Calculated properties

| Crystal | Space group | Case | Functional | Remark | Result |
|---|---|---|---|---|---|
| V2MgO4 | I4_1/a | Vac_O (q = 0) defect, O-rich chemical potentials | r²SCAN+U | - | formation energy 6.2 eV |
| La2CaO4 | Pnma | (101) surface, top layer LaO, then Ca, from the bulk band edges | r2SCAN | - | ionization energy 4.6 eV |
| BaWTeO5F2 | P21/c | O vacancy, site 4e at 0.29 0.51 0.41 | HSE06 | further charges may be stable | transition level above valence band (+2/0) 2.61 eV; transition level below conduction band (+2/0) 1.92 eV |
| monoclinic zirconia | P2_1/c | (Mg_Zr–Ca_Zr) defect complex | r2SCAN | the host may rearrange around Ca_Zr–Mg_Zr(-1); the host may rearrange around Ca_Zr–Mg_Zr(-2) | transition level above valence band (-1/-2) 0.68 eV |